Calculated properties

ωB97X-D3(BJ) gives the gas-phase protolysis GeCl2(OCH3)2 + CH3OH → GeCl(OCH3)3 + HCl an activation entropy at 298 K and 1 bar relative to the separated reactants on the singlet surface of -172.3 J/(mol K) and a ZPE contribution to ΔH‡ relative to the separated reactants on the singlet surface of -0.4 kJ mol⁻¹.
r²SCAN predicts that solute Cd atoms in hexagonal tantalum nitride in P-6m2, no. 187 (rich limits from the elemental reference phases or the onset of spontaneous vacancy formation, neglecting secondary compound phases) (remark: not checked against measurements; a structure wasn't relaxed in its final electronic state; a lower, disordered structure isn't counted; this route is in doubt) has a Q_int (equilibrium, Ta-rich, from the most stable site) of 12.36 eV and a Q_int (equilibrium, N-rich, from the most stable site) of 15.01 eV.
HSE06 gives vanadium replacing B in cubic boron nitride a shortest V–N separation, defect charge -1 of 1.84 angstrom and an off-center displacement of V (charge state -1) of 0.06 angstrom.
PBEsol on HSE06 geometries predicts that Al replacing Zr paired with Y replacing Zr (Al_Zr–Y_Zr) in ordered Hf0.5Zr0.5O2 in Pc, no. 7 (polar orthorhombic phase, Hf and Zr in alternate (001) planes, charge -1, spin 1/2, about C1 symmetry, nucleus: O with 1 Hf at 2.05 Å, 1 Zr at 2.12 Å and 1 Y at 2.14 Å, 2.93 Å from the atom with the most spin) (remark: this charge is never the stable one) has an isotropic hyperfine parameter a for ¹⁷O of -2.93 MHz, a ¹⁷O dipolar hyperfine coupling T (A∥ = a_iso + 2T) of -5.83 MHz, an oxygen-17 quadrupole coupling constant (QCC) of 1.49 MHz and a Voronoi spin population of the atom of 0.036 electrons.
RPBE gives Ru on the Sc site at the coincidence interface between Al3Sc(111) and Ta-terminated TaN(0001) in the WC structure (one impurity atom per 0.87 nm², near-coincidence match of 1:4 surface cells, in-plane rotation 0°, misfit accommodated by straining TaN -1.6% and -1.6%) (remark: the same calculation in r2SCAN missed its lab check; an idealized interface, with no sites tried inside the TaN; the conductor would break within itself first) a free-surface minus interface segregation energy per solute atom (Rice-Wang, negative = embrittling), with the solute on the TaN fracture surface of 1.52 eV.
HSE06-D3(BJ)//r2SCAN+rVV10 predicts that the etch step (*O)Si(OH)3 + H2O(g) → *OH + Si(OH)4(g) (H2O breaking the last Si-O back bond; once the site has reacted with 2 H2O) on α-quartz SiO2(10-10) with 7.6 vicinal silanols per nm² (1.31 nm² cell) (remark: not checked against measurements) has an adsorption energy E_ads before reaction (negative = exothermic) of -0.77 eV, an E_rxn (non-interacting products minus non-interacting reactants) of 0.82 eV, a relative energy of the adsorbed product state (separated reactants = 0) of -0.21 eV and an energy required to desorb the volatile reaction product of 1.03 eV.
RPBE//rev-vdW-DF2 predicts that atomic N adsorbed on Rh(111) precovered with 1.9 (EtCp) per nm² (1.57 nm² cell) (remark: the same calculation in rev-vdW-DF2 missed its lab check on clean surfaces) has an E_form using NH3 gas and H2 gas as references of 0.87 eV.
RPBE//rev-vdW-DF2 predicts that Ni(CH2CHCH2)2* → Ni(CH2CHCH2)(CH2CHCH)* + H* on Ni-precovered, Si-terminated NiSi2(111) (15.6 Ni/nm²) (slab cell with a surface area of 1.15 nm²) (remark: the barrier may be too low, as DFT didn't follow the whole path; it binds differently on the clean surface) has a coverage-induced shift of the transition-state energy from its clean-surface value, both relative to the gas phase of 0.01 eV.